Calculated properties

HSE gives a La2 Ni2 Sn1(100) slab [P4/mbm, no. 127] (film thickness 3.7 Å) a density of states within about 0.2 eV of the Fermi energy of 0.671 states/eV per atom.

r²SCAN predicts that Cr2 N2 Ti1 W1 [P4mm, no. 99] has a density of states within about 0.2 eV of the Fermi energy of 0.412 states/eV per atom.

r²SCAN predicts that a Hf5 N4(100) slab [I4/m, no. 87] (film thickness 3.5 Å) has a density of states within about 0.2 eV of the Fermi energy of 0.588 states/eV per atom.

r2SCAN+D3(BJ)+SOC predicts that C4 Hf1 N1 Zr4 [I4/mmm, no. 139] has a density of states within about 0.2 eV of the Fermi energy of 0.148 states/eV per atom.

HSE gives Ca3 In2 Mg3 [P$\bar{6}$2m, no. 189] a density of states within about 0.2 eV of the Fermi energy of 0.404 states/eV per atom.

optPBE-vdW predicts that an Al1 Ni8(001) slab [I4/mmm, no. 139] (film thickness 7.0 Å) has a density of states within about 0.2 eV of the Fermi energy of 1.550 states/eV per atom, a spin polarization near E$_{F}$ of -65.43 % and a maximum spin magnetic moment on a single atom of 0.511 μ_B.

WC predicts that a Ca2 Sr5(001) slab [C2/c, no. 15] (film thickness 5.3 Å) has a density of states within about 0.2 eV of the Fermi energy of 0.720 states/eV per atom.

GGA-PBEsol predicts that Mn2 Pd3 [I4/mmm, no. 139] (remark: not the ground state) has a density of states within about 0.2 eV of the Fermi energy of 0.507 states/eV per atom, a spin polarization near E$_{F}$ of -20.94 % and a maximum spin magnetic moment on a single atom of 3.890 μ_B. Experimentally, Mn2 Pd3 (phase not stated) has an ordered moment of 4.1 μB (for Mn, neutron diffraction).

LDA gives a Mo1 Ni5(10$\bar{1}$0) slab [P$\bar{6}$2m, no. 189] (film thickness 7.5 Å) a density of states within about 0.2 eV of the Fermi energy of 1.202 states/eV per atom.

HSEsol gives a freestanding sheet of Hf1 Nb1 S6 Zr1 [P312, no. 149] (2L) a density of states within about 0.2 eV of the Fermi energy of 0.392 states/eV per atom.

HSE predicts that the (001) surface of Ag8Zn2Ga [C2/m] (12.2 Å film) has a density of states within about 0.2 eV of the Fermi energy of 0.307 states/eV per atom.

HSE12 predicts that a freestanding sheet of S8 Ta1 Zr3 [R$\bar{3}$m, no. 166] (thickness 1 layer) has a density of states within about 0.2 eV of the Fermi energy of 0.350 states/eV per atom.

HSE predicts that an Au2 Cu8 Si1(100) slab [C2/m, no. 12] (film thickness 12.7 Å) has a density of states within about 0.2 eV of the Fermi energy of 0.242 states/eV per atom.

HSE gives the (100) surface of LaMn2GeSi [I4mm] (8.0 Å film) a density of states within about 0.2 eV of the Fermi energy of 0.381 states/eV per atom, a spin polarization near E$_{F}$ of 6.02 % and a maximum spin magnetic moment on a single atom of 3.756 μ_B.

HSE predicts that a Ca1 In1 La1 Zn1(110) slab [F$\bar{4}$3m, no. 216] (film thickness 5.3 Å) has a density of states within about 0.2 eV of the Fermi energy of 0.435 states/eV per atom.

v2-sregTM predicts that Zr2Sn [I4/mcm] has a density of states within about 0.2 eV of the Fermi energy of 0.467 states/eV per atom.